Computed values

Si-O acid hydrolysis of Si(NHSiH3)2(OH)-OSiH3 (SiON cluster model) by H3O⁺(aq), extra explicit waters: 3, etchant: 1 M, mechanism: associative | ωB97M-V/C-PCM//B3LYP-D4 (remark: this method missed its lab check) | Gibbs energy barrier at 25 °C (largest rise from the reactants or any minimum reached first) 64.9 kJ/mol | log10 of the Eyring rate per bond in s⁻¹ (25 °C, 1 mol/L of etchant) 1.4
clean Cu2O(111) slab, reaction Cu* + Hacnac(g) → Cu(acnac)* + H* (on O) (acnac = 4-iminopent-2-en-2-olate) at a top Cu atom (originally bonded to 1 O), in-plane supercell area: 1.24 nm2 | r2SCAN+rVV10 (remark: not checked against measurements; its electronic state is in doubt) | reaction energy of the ligand's uptake -1.55 eV